Simulation summary

With r²SCAN, we obtain for GaSr3O [Imma, no. 74] a ΔHf of -1.38 eV/atom.

Calculations on La5Si2HI [I4/mcm, no. 140] with GGA-PBEsol yield a ΔHf of -0.69 eV/atom.